DFT results

With r2SCAN meta-GGA, we obtain for W at the Σ11 (113)[1-10] symmetric tilt grain boundary in fcc Ir (on Ir sites, solute coverage 2.72 atoms/nm²) a minimum W–Ir separation of 2.64 Å, a Bader charge on the tungsten solute of 1.37 e and an additional expansion perpendicular to the boundary plane vs. the clean boundary of 0.01 Å.